| Crystal | System | Method | Remark | Result |
|---|---|---|---|---|
| HfSiO₄ with an amorphous structure | reaction Si-O + CH3OH → Si-OCH3 + H-O of one molecule with one Si-O bond, averaged over 3 representative bonds | r2SCAN+rVV10 | this method missed its lab check on reaction energies; a learned potential made the glass; the search is unsure in glasses with a metal; at some sites the attacked bond doesn't fully break | reaction energy (from the free gas and the empty glass, negative if favourable) 0.73 eV |
| pristine (101̄0) face of GaN | ordered monolayer of the sulfonic acid C10H5F17O3S (R-SO3H → RSO3* + H*, R = 1H,1H,2H,2H-perfluorodecyl, H* on a surface anion), 2.43 × 10¹⁴ molecules/cm², 2 per cell | r2SCAN+rVV10 on rev-vdW-DF2 geometries | not checked against measurements | reaction energy per molecule (from the uncoated surface and the gas, negative if favourable) -4.92 eV |
| amorphous InGaO_x (In/Ga = 3/1) | In atom (bonded to 6 O; 2.74 Å from the defect) at interstitial H (charge +1; as a hydroxyl; nearest metals Ga at 2.2 Å, In at 2.6 Å, In at 2.6 Å, In at 2.7 Å and In at 2.7 Å) | r2SCAN | not checked against measurements; a learned potential made the glass; without the cell's charged background, about 0.2 eV higher per unit of positive charge; with the core hole its sign may differ | initial-state In 1s binding-energy shift (relative to its element's mean in the defect-free film) 0.29 eV; initial-state In 1s binding-energy shift (relative to the same atom without the defect) 0.21 eV |
| OH-functionalized Si(111) surface with one group bonded to each top-layer Si | band of the Si-O stretch of OH bonded to Si (4 modes per cell) at the reacting site after the step O-H* + MoO2Cl2 → O-MoO2Cl* + HCl, computational cell 1.2 nm² in area | PBEsol | an idealized termination; the product may have lower forms | harmonic wavenumber (intensity-weighted mean) 808 cm-1 |
| OSG network (SiCOH) of composition Si₃₂C₁₆O₄₈H₃₂ whose bridging units are 25% CH₂ | reaction Si-C + CH3OH → Si-OCH3 + H-C of one molecule with one Si-C bond, single site chosen for a low-energy product: bond length 1.84 Å, Si under attack with 3 O and 1 C neighbors, departing C with 2 H and 2 Si neighbors and angles to the bond of 106°, 111° and 117° | r2SCAN+rVV10 | this method missed its lab check on reaction energies; the glass is a bond-switching model | reaction energy (from the free gas and the empty glass, negative if favourable) -1.32 eV |
| abstraction B(CH₃)₃(g) + Cl(g) → B(CH₂)(CH₃)₂(g) + HCl(g) | - | ωB97X-D3(BJ) | - | activation entropy at 298 K and 1 bar (from separated reactants, doublet path) -107.4 J/(mol K); zero-point contribution to the activation enthalpy (from separated reactants, doublet path) -16.3 kJ/mol |
| amorphous indium gallium zinc oxide with an atomic ratio of In:Ga:Zn = 2:3:1 | Zn atom (bonded to 4 O; 3.27 Å from the defect) at an O vacancy (charge +2; the missing O was bonded to 2 In and 1 Ga; nearest metals In at 2.1 Å, In at 2.4 Å, Ga at 2.8 Å, Ga at 3.1 Å and Zn at 3.3 Å) | r2SCAN | such values missed their lab check; a learned potential made the glass; includes a lasting rearrangement of the glass | quadrupole coupling C_Q of ⁶⁷Zn 22.5 MHz; field-gradient asymmetry η 0.35 |
| In₀.₅Ga₀.₅As(110) (clean surface) | etch step *Ga + *AsH2 + HBr(g) → *Ga-Br + AsH3(g) (HBr turning AsH2 into AsH3, with its Br going to Ga; once the site has reacted with 2 HBr), simulation box with 1.46 nm² in-plane area | transition-state theory on HSE06-D3(BJ)//r2SCAN+rVV10 | not checked against measurements; a lower path may exist; the alloy is an ordered stand-in | log10 of the rate of crossing the barrier in s⁻¹ (from the gas at 1 Torr, per free site, 25 °C) 2.7; log10 of the rate of crossing the barrier in s⁻¹ (from the gas at 1 Torr, per free site, 250 °C) 2.7; log10 of the rate of crossing the barrier in s⁻¹ (from the gas at 1 Torr, per free site, 600 °C) 2.8; log10 of the rate constant of crossing the barrier in s⁻¹ (from the start of the path, 25 °C) -0.8; log10 of the rate constant of crossing the barrier in s⁻¹ (from the start of the path, 250 °C) 5.2; log10 of the rate constant of crossing the barrier in s⁻¹ (from the start of the path, 600 °C) 8.4 |